compound & symmetry & case & functional & result \\
\hline
TaTiWSi6 & Fmm2 & - & r2SCAN & density of states within about 0.2 eV of the Fermi level 0.245 states/eV per atom \\
NbHfN2 & P-3m1 & in the HfZrN2 lattice & PBEsol & density of states within about 0.2 eV of the Fermi level 0.257 states/eV per atom \\
Zn2RuLa3 & P4/mmm & (001) biaxial strain, ε∥ = -2.4%, ε⊥ = 0 & AM05 & density of states within about 0.2 eV of the Fermi level 1.047 states/eV per atom \\
Nb4N5 & I4/m & uniaxially strained by +1.5% along [100] & r2SCAN & density of states within about 0.2 eV of the Fermi level 0.214 states/eV per atom; energy relative to the unstrained cell 3.688 meV/atom; uniaxial stress, positive in tension 6.788 GPa \\